Mn6RuPd (P-6m2), +1.5% biaxial strain in the (0001) plane | MACE-MPA-0 (machine-learned potential) | strain energy Es 4.008 meV per atom | mean biaxial stress (tension positive) 3.276 GPa